{"compound": "amorphous HfO₂ with 6.7 OH groups/nm²", "system": "Hf atom (bonded to 3 N and 5 C, and to O of the surface) of intact adsorbed HfCp(NMe2)3, coverage 0.84 × 10¹⁴ cm⁻²", "method": "PBEsol ΔSCF on r²SCAN+rVV10 geometries", "remark": "not checked against measurements; one small patch, and a learned potential made the glass; at best metastable, as a reacted form is lower; a bond of the surface opens; less sure for a transition metal in a compound", "Hf 4f7/2 CLS (reference: Hf coordinated to 3 N and 5 C in a free CpHf(NMe2)3 molecule) [eV]": 0.08}